Simulation summary

Zr4S5Se3 in Pm; HSE06+D3(BJ); ΔEf: -1.74 eV/atom
Ta2VC2Si in I4mm; rev-vdW-DF2 (remark: doubtful: it includes the strain energy of another functional's geometry); ΔEf: -0.32 eV/atom
TiNbRu in I4mm; mBEEF; ΔEf: -0.48 eV/atom
orthorhombic I4 Li2 Zn1 in Cmmm, #65; PET-OMAD-S+D3(BJ) (machine-learned potential); ΔEf: -1.21 eV/atom
monoclinic Cd2 Mg2 S1 Te3 in Cm, #8; optB88-vdW (remark: doubtful: it includes the strain energy of another functional's geometry); ΔEf: -0.78 eV/atom
tetragonal B1 O4 V1 in I-4, #82; PBEsol; ΔEf: -2.39 eV/atom
rhombohedral P1 S3 Tl3 in R3m, #160; r2SCAN; ΔEf: -0.44 eV/atom
monoclinic Hf1 S1 Se3 Ti1 in C2, #5; HSE06 (remark: doubtful: it includes the strain energy of another functional's geometry); ΔEf: -1.44 eV/atom
YAl2Si2 in C2/m; LDA (remark: doubtful: it includes the strain energy of another functional's geometry); ΔEf: -0.36 eV/atom
monoclinic Hf1 S2 Se2 Ti1 in C2/m, #12; r2SCAN (remark: doubtful: it includes the strain energy of another functional's geometry); ΔEf: -1.54 eV/atom
cubic Cu4 Ga1 Sc1 in F-43m, #216; PET-OMAD-S (machine-learned potential); ΔEf: -0.29 eV/atom
beta-BaZn2As2; rSCAN; ΔEf: -0.80 eV/atom
monoclinic Br1 Cl3 Pb4 Te2 in Cm, #8; LDA (remark: doubtful: it includes the strain energy of another functional's geometry); ΔEf: -0.84 eV/atom
VInPF6 in P3; PBEsol; ΔEf: -2.04 eV/atom
tetragonal Ga1 Nb1 O4 in I-4m2, #119; AM05; ΔEf: -2.35 eV/atom
orthorhombic Ag1 In1 S1 Te1 in I2_12_12_1, #24; SevenNet-0 (machine-learned potential); ΔEf: -0.35 eV/atom
tetragonal Si4 Sr1 Y1 in I-4m2, #119; WC; ΔEf: -0.51 eV/atom
Au3Ge in Pm-3m; PBEsol; ΔEf: 0.07 eV/atom
trigonal Al8 Ba1 Ca3 in P3m1, #156; OFR2; ΔEf: -0.30 eV/atom
ScHfCu2 in I4/mmm; LDA (remark: doubtful: it includes the strain energy of another functional's geometry); ΔEf: -0.16 eV/atom
monoclinic Cu2 In2 S5 Zn1 in Cm, #8; r2SCAN; ΔEf: -0.72 eV/atom
orthorhombic Br1 I1 In2 S2 in Pmm2, #25; HSE06+D3(BJ); ΔEf: -0.91 eV/atom
orthorhombic Pb1 Rh2 Sn3 in Fmm2, #42; TPSS (remark: doubtful: it includes the strain energy of another functional's geometry); ΔEf: -0.38 eV/atom
tetragonal Hf2 Ir1 in I4/mcm, #140; HSE06 (remark: doubtful: it includes the strain energy of another functional's geometry); ΔEf: -0.79 eV/atom